First-principles data

[DFT (PBE)] cubic SrTiO3 (space group Pm-3m), F substituting for O, 1 in 24: calculated largest energy gap near the Fermi level = 1.925 eV, calculated HOMO-LUMO energy gap ΔE_HL = 0.000 eV [experiment: undoped SrTiO3 (Pm-3m): band gap = 3.2 eV (298 K)]
[rev-vdW-DF2] ordered SnSe0.5Te0.5 (space group C2/m, monoclinic), freestanding sheet, 1 layer: harmonic mean of the directional hole effective masses = 0.072 mₑ
[rev-vdW-DF2] PtSSe (space group P3m1): electronic DOS in a window of about ±0.4 eV centered on the Fermi energy = 0.197 states/eV per atom
[DFT (r2SCAN)] BiSb3Te6, arsenic on the tellurium site (As_Te) (site 3 of 6) in a sheet, 1 in 18: WF = 4.74 eV
[DFT (LDA)] ordered Mg0.6Zn0.4O (100) surface (space group C2/m, monoclinic), 8.7 Å film: E_vac − E_CBM = 4.07 eV
[DFT (PBE)] Al3Ga3P4Sb2 (space group Pmm2, orthorhombic): calculated largest energy gap near the Fermi level = 0.783 eV, calculated HOMO-LUMO energy gap ΔE_HL = 0.783 eV
[optB88-vdW] ZrTiSe4 (space group P2/m), La substituting for Zr, under +2.4% of biaxial strain in the (100) plane, 1 in 4: energy of substitution = 0.64 eV
[PBE+D3(BJ)] TaWSSe3 (space group P3m1), neutral Se vacancy (site 2 of 3), 24-atom cell: average outward movement of the atoms coordinating the defect site = 0.160 Å, largest atomic shift in the host crystal = 0.377 Å